Calculated properties

| formula | case | method | remark | total ionisation cross section σ_ion for 12 eV electrons [Å²] | total ionisation cross section σ_ion for 15 eV electrons [Å²] | total ionisation cross section σ_ion for 20 eV electrons [Å²] | total ionisation cross section σ_ion for 30 eV electrons [Å²] | total ionisation cross section σ_ion for 50 eV electrons [Å²] | total ionisation cross section σ_ion for 70 eV electrons [Å²] |
|---|---|---|---|---|---|---|---|---|---|
| gaseous GeF(NH2)3 | name: triaminofluorogermane | binary-encounter-Bethe (BEB) theory on Hartree-Fock orbitals with an ωB97M-V threshold | not checked against measurements | 0.519 | 1.45 | 3.47 | 7.01 | 10.3 | 11.2 |
| gaseous SnMe2Cl2 | name: dichlorodimethyltin | binary-encounter-Bethe (BEB) theory on Hartree-Fock orbitals with an ωB97M-V threshold | not checked against measurements | 0.204 | 1.85 | 5.58 | 10.7 | 14.7 | 15.4 |
| gaseous SiF2Br2 | name: dibromodifluorosilane | binary-encounter-Bethe (BEB) theory on Hartree-Fock orbitals with an ωB97M-V threshold | not checked against measurements | 0.0807 | 1.20 | 3.49 | 7.03 | 10.1 | 10.8 |
| gaseous WOCl4(NHMe2) | name: tetrachloro(dimethylamine)oxotungsten | binary-encounter-Bethe (BEB) theory on Hartree-Fock orbitals with an ωB97M-V threshold | not checked against measurements; Hartree-Fock's electronic state may differ from DFT's | 0.150 | 1.92 | 7.17 | 15.2 | 22.2 | 23.9 |